Simulation summary

ZrSc$_4$N$_5$ [I4/m], lattice parameters set to Y$_4$ZrN$_5$ values | r2SCAN+SOC | electronic DOS in a window of about ±0.2 eV centered on the Fermi energy: 0.180 states/eV per atom
monoclinic TaInO$_4$, -2% [100] uniaxial strain | LAK | theoretical band gap E$_g$: 4.43 eV
Sn$_3$S$_3$Se$_2$Te [P3m1] | MS1 | theoretical band gap E$_g$: 0.00 eV
In$_6$PN$_2$Sb$_3$ [Cm] | r²SCAN | electronic DOS in a window of about ±0.4 eV centered on the Fermi energy: 0.179 states/eV per atom
K$_2$Mg$_2$SbBi [P4mm] | BLYP | theoretical band gap E$_g$: 0.76 eV
Ti$_3$HfSe$_8$ [C2/m], +0.75% (001) biaxial strain | r²SCAN | unit-cell edge length a: 11.68 Å | b-axis length: 7.321 Å | c: 6.439 Å | mass density: 5.755 g/cm³ | average nearest-neighbour interatomic distance: 2.528 Å | shortest Se–neighbor distance in the first coordination shell: 2.517 Å
Sn$_2$Mg$_4$S$_3$Se$_3$ [Cm] | HSE | formation enthalpy: -1.04 eV per atom
TiTa$_2$SiC$_4$ [P3m1], P3m1 configuration, 30% heteroatomic pairs | HSEsol | theoretical band gap E$_g$: 0.00 eV
PbVO2H [P4/mmm] | HSE | theoretical band gap E$_g$: 1.77 eV
In$_2$Zn$_3$Se$_6$ [R3], +2.25% strain along [11$\bar{2}$0], no Poisson relaxation | r²SCAN | direction-averaged hole mass m$_h$ (harmonic mean): 0.379 m_0 | strain energy per atom: 2.708 meV atom⁻¹ | applied uniaxial stress (σ > 0 for tension): 1.573 GPa
Ga$_2$In$_2$ScN$_5$ [Imm2] | r²SCAN | theoretical lowest direct bandgap: 1.234 eV
FeKF$_6$ [R$\bar{3}$], lattice parameters set to KOsF$_6$ values | r²SCAN (remark: doubtful) | electron effective mass: 6.31 m_0